Al8 Co3 Cu3 Pt2 (Pmm2, no. 25), +2.4% biaxial strain in the (001) plane
functional: vdW-DF-C09
electronic DOS in a window of about ±0.4 eV centered on the Fermi energy: 0.398 states/eV per atom

Pt1 S1 Se1 (P3m1, no. 156), P3m1 order with 60% unlike pairs
functional: r2SCAN
electronic DOS in a window of about ±0.4 eV centered on the Fermi energy: 0.157 states/eV per atom

As4SeO (Pc), at 2 GPa
functional: rev-vdW-DF2
electronic DOS in a window of about ±0.4 eV centered on the Fermi energy: 0.326 states/eV per atom

Hf3 N4 Zr1 (C2/c, no. 15)
functional: PBEsol
electronic DOS in a window of about ±0.4 eV centered on the Fermi energy: 0.285 states/eV per atom
total energy minus that of the C2/m configuration in which 42% of pairs are unlike: -0.153 meV atom⁻¹

B2 MnZn (Pm-3m)
functional: SCAN
electronic DOS in a window of about ±0.4 eV centered on the Fermi energy: 0.382 states/eV per atom
largest single-site spin moment (m_max): 3.868 Bohr magnetons
measured: Mn0.50Zn0.50 (alloy, β1, CsCl type, Pm-3m): ordered moment = 3.4 μB (for Mn, canted, total Mn moment, neutron diffraction)

Pt4 S1 Se1 Te6 (P3m1, no. 156)
functional: LDA
remark: doubtful
electronic DOS in a window of about ±0.4 eV centered on the Fermi energy: 0.500 states/eV per atom

SnGe4Pb (P21)
functional: SCAN
electronic DOS in a window of about ±0.4 eV centered on the Fermi energy: 0.090 states/eV per atom

Nb8As3P5 (Cm), +3% biaxial strain in the (001) plane, other dimensions held
functional: PBEsol
remark: doubtful: the average over energy may be far from the value at the Fermi level itself, and can even change the other way
electronic DOS in a window of about ±0.4 eV centered on the Fermi energy: 0.307 states/eV per atom

Co2 Cu1 Ni2 Pd1 (P3m1, no. 156), +1% uniaxial strain along [0001]
functional: PBE
electronic DOS in a window of about ±0.4 eV centered on the Fermi energy: 1.179 states/eV per atom
spin polarisation in the vicinity of the Fermi level: -67.69 %
largest single-site spin moment (m_max): 1.844 Bohr magnetons
strain energy: 0.964 meV atom⁻¹
uniaxial stress σ (positive in tension): 2.693 GPa

Hf1 N2 Ti2 Zr1 (P21, no. 4), -1.2% biaxial strain in the (010) plane
functional: PBE
electronic DOS in a window of about ±0.4 eV centered on the Fermi energy: 0.515 states/eV per atom
strain energy: 3.568 meV atom⁻¹
avg. in-plane stress (+ = tension): -2.850 GPa

nickel monosilicide (NiSi) (Pnma, no. 62), on the lattice of TiSi
functional: PBEsol
electronic DOS in a window of about ±0.4 eV centered on the Fermi energy: 0.571 states/eV per atom

CSi5 (Amm2)
functional: PBE
electronic DOS in a window of about ±0.4 eV centered on the Fermi energy: 0.102 states/eV per atom

niobium dioxide (NbO2) (Pbca, no. 61), -2% biaxial strain in the (001) plane
functional: PBE
electronic DOS in a window of about ±0.4 eV centered on the Fermi energy: 0.536 states/eV per atom
strain energy: 12.76 meV atom⁻¹
avg. in-plane stress (+ = tension): -9.129 GPa

orthorhombic silver(II) fluoride, -3% uniaxial strain along [100]
functional: rev-vdW-DF2
electronic DOS in a window of about ±0.4 eV centered on the Fermi energy: 0.577 states/eV per atom
strain energy: 1.470 meV atom⁻¹
uniaxial stress σ (positive in tension): -1.006 GPa

SnSi11 (P3m1), -0.75% biaxial strain in the (0001) plane
functional: GFN1-xTB (tight binding)
electronic DOS in a window of about ±0.4 eV centered on the Fermi energy: 0.111 states/eV per atom
strain energy: 1.482 meV atom⁻¹
avg. in-plane stress (+ = tension): -1.245 GPa

γ-VH2 (Fm-3m)
functional: PBEsol
electronic DOS in a window of about ±0.4 eV centered on the Fermi energy: 0.480 states/eV per atom
highest Γ-point phonon frequency of the simulation cell: 1454 cm-1

Hf1 Mo1 Te4 (Pmn21, no. 31)
functional: r2SCAN+rVV10
electronic DOS in a window of about ±0.4 eV centered on the Fermi energy: 0.494 states/eV per atom

GeSi7C7Sn (P3m1), +0.5% uniaxial strain along [0001]
functional: GFN1-xTB (tight binding)
electronic DOS in a window of about ±0.4 eV centered on the Fermi energy: 0.057 states/eV per atom
strain energy: 0.338 meV atom⁻¹
uniaxial stress σ (positive in tension): 1.568 GPa

HfV2IrO8 (C2/m)
functional: LDA
electronic DOS in a window of about ±0.4 eV centered on the Fermi energy: 0.359 states/eV per atom
largest single-site spin moment (m_max): 0.002 Bohr magnetons

Sn4S5Te3 (Cm)
functional: PBEsol
electronic DOS in a window of about ±0.4 eV centered on the Fermi energy: 0.266 states/eV per atom

TiTaAl2 (C2/m), +0.75% uniaxial strain along [010]
functional: PBEsol
electronic DOS in a window of about ±0.4 eV centered on the Fermi energy: 0.633 states/eV per atom

C4 Ge2 Si5 Sn1 (P3m1, no. 156)
functional: PBE+D3(BJ)
electronic DOS in a window of about ±0.4 eV centered on the Fermi energy: 0.156 states/eV per atom

Nb3 O8 W1 (P2/m, no. 10), +2% biaxial strain in the (001) plane
functional: WC
electronic DOS in a window of about ±0.4 eV centered on the Fermi energy: 0.477 states/eV per atom

NbWO4 (P21/c), at 6 GPa
functional: PBE
electronic DOS in a window of about ±0.4 eV centered on the Fermi energy: 0.908 states/eV per atom

Ag1 Se1 (C2/c, no. 15)
functional: LDA
electronic DOS in a window of about ±0.4 eV centered on the Fermi energy: 0.401 states/eV per atom

rhombohedral antimony (R-3m, no. 166)
functional: PW91
remark: doubtful
electronic DOS in a window of about ±0.4 eV centered on the Fermi energy: 0.167 states/eV per atom

Hf5 N6 Zr1 (P-62m, no. 189), +2.25% uniaxial strain along [0001]
functional: PBEsol
electronic DOS in a window of about ±0.4 eV centered on the Fermi energy: 0.291 states/eV per atom

NbWMo2S8 (P3m1)
functional: r2SCAN
remark: doubtful
electronic DOS in a window of about ±0.4 eV centered on the Fermi energy: 0.181 states/eV per atom

Se4 Ta1 V1 (P-6m2, no. 187), spins alternating (10-10) planes
functional: PBE+D3(BJ)
remark: doubtful
electronic DOS in a window of about ±0.4 eV centered on the Fermi energy: 0.686 states/eV per atom

S3 Se4 Sn4 Te1 (P3m1, no. 156)
functional: r2SCAN
electronic DOS in a window of about ±0.4 eV centered on the Fermi energy: 0.331 states/eV per atom

Ag1 Ir1 Ru2 (Pmm2, no. 25), -1% biaxial strain in the (001) plane
functional: PBEsol
electronic DOS in a window of about ±0.4 eV centered on the Fermi energy: 1.121 states/eV per atom
strain energy: 4.076 meV atom⁻¹
avg. in-plane stress (+ = tension): -4.670 GPa

NbZr2GeO8 (Pmm2)
functional: SCAN
electronic DOS in a window of about ±0.4 eV centered on the Fermi energy: 0.199 states/eV per atom